Calculated properties

r²SCAN run on chalcopyrite zinc silicon diarsenide(101) surface finished: specific surface energy = 0.85 J/m^2
r²SCAN+rVV10 run on ScIn3Ti2Se10(001) surface in C2/m, #12 finished: specific surface energy = 0.42 J/m^2
r²SCAN run on Ba2PbTiO6(100) surface in P4mm, #99 finished: specific surface energy = 1.11 J/m^2
r²SCAN run on BaLaNb2O3N3(01-1) surface in P1, #1 finished: specific surface energy = 1.29 J/m^2
r²SCAN run on YInN2(10-12) surface in P3m1, #156 (remark: may be polar) finished: specific surface energy = 1.82 J/m^2
r²SCAN run on Sr2C3(110) surface in I-43d, #220 finished: specific surface energy = 0.65 J/m^2
r²SCAN+rVV10 run on MgZnSe4(001) surface in P21/c, #14 finished: specific surface energy = 0.46 J/m^2
r²SCAN run on MnCoGe in Ima2, (101) surface finished: specific surface energy = 1.44 J/m^2
r²SCAN+rVV10 run on LuS2 in P4/nmm, (100) surface, another cut (remark: perhaps lowered by a distortion) finished: specific surface energy = 1.06 J/m^2
r²SCAN run on CaSiTeO6(11-22) surface in P312, #149 finished: specific surface energy = 1.19 J/m^2
r²SCAN+rVV10 run on NOF3 (nitrogen oxide trifluoride) in Cc, #9, (31-1) facet finished: specific surface energy = 0.10 J/m^2
r²SCAN run on Mg2HgCdS4(110) surface in P-42m, #111 finished: specific surface energy = 0.51 J/m^2
r²SCAN run on L12 Ni3Ge(221) surface in Pm-3m, #221 finished: specific surface energy = 2.04 J/m^2
r²SCAN run on TiRu2O6(130) surface in P21212, #18 finished: specific surface energy = 1.13 J/m^2
r²SCAN run on Li2Cu5S5(11-2) surface in C2, #5 finished: specific surface energy = 0.42 J/m^2
r²SCAN+rVV10 run on InPb2Bi(20-21) surface in P-6m2, #187 finished: specific surface energy = 0.43 J/m^2
r²SCAN run on AuSi2P3(11-20) surface in P3m1, #156 finished: specific surface energy = 0.56 J/m^2
GGA-PBEsol run on BaPtSi2P(105) surface in I4mm, #107 finished: specific surface energy = 0.96 J/m^2
r²SCAN run on Mg3Ga8Se9S6(1-10) surface in P1, #1 finished: specific surface energy = 0.48 J/m^2
r²SCAN run on NiAs-type platinum monobismuthide(20-21) surface in P63/mmc, #194 finished: specific surface energy = 0.78 J/m^2
r²SCAN run on CaGeO3 (calcium metagermanate) in R-3, #148, (11-23) facet finished: specific surface energy = 0.85 J/m^2
r²SCAN+U run on MgMnO3(10-17) surface in R-3, #148 finished: specific surface energy = 1.38 J/m^2
r²SCAN run on In3SbO6(0001) surface in R-3, #148 (remark: may be polar) finished: specific surface energy = 0.63 J/m^2
r²SCAN run on Sc2BiS(10-14) surface in R-3m, #166 finished: specific surface energy = 0.45 J/m^2
r²SCAN run on Gd2Mn2Ni5Cu3(011) surface in Cmcm, #63 finished: specific surface energy = 1.81 J/m^2
r²SCAN run on Ba2Gd2O5(110) surface in P4mm, #99 finished: specific surface energy = 0.67 J/m^2
r²SCAN run on MgMnB4(221) surface in Cmmm, #65 finished: specific surface energy = 2.13 J/m^2
r²SCAN run on TaC (tantalum monocarbide) in P63/mmc, #194, (10-11) facet finished: specific surface energy = 2.61 J/m^2 [measured: TaC (phase not stated): mean surface energy = 1.29 J/m² (1373 K)]
r²SCAN+rVV10 run on NH4Zn4RhZr3F24(100) surface in P1, #1 (remark: may be polar) finished: specific surface energy = 0.45 J/m^2
r²SCAN run on ScGa2RhO6(100) surface in Cm, #8 finished: specific surface energy = 0.92 J/m^2
r²SCAN+rVV10 run on Te3Se(001) surface in C2/m, #12 finished: specific surface energy = 0.25 J/m^2
r²SCAN run on Cu2CoAlO4(01-11) surface in P-3m1, #164, no spin finished: specific surface energy = 1.60 J/m^2